Crystal  Symmetry  Theory  Enthalpy of formation [eV atom⁻¹]
ScNi₃Zn₂  P6/mmm, no. 191  r²SCAN  -0.3
ZrPd₂P₂  P-3m1, no. 164  r²SCAN  -0.9
Rb₃DySc₂Te₆  C2/m, no. 12  r2SCAN+rVV10  -1.5
C₁₈H₁₂N₆  P-1, no. 2  r2SCAN+rVV10  0.1
Y₅Si₃  I4/mcm, no. 140  r²SCAN  -0.7
NiPd₄Cu₄  I4/mmm, no. 139  r²SCAN  -0.1
Pb₃Fe₂F₁₂  P-1, no. 2  r2SCAN+U  -2.6
cerium diphosphide  P2₁/c, no. 14  r²SCAN  -1.2